Simulation summary

Q: What does DFT-r2SCAN give for RbSr2TaO5 [Immm]?
A: The crystal density is 5.957 g/cm3, the average nearest-neighbor distance is 2.226 Å, the cell length a is 4.022 Å, the b-axis length is 6.295 Å, the cell parameter along the c axis is 11.49 Å and the mean bond length between the Sr site and its 7 nearest neighbours is 2.591 Å.

Task: estimate the DFT-r2SCAN result for cubic Cu4MoRh [F-43m, no. 216].
Answer: room-temperature resistivity 85.6 μΩ·cm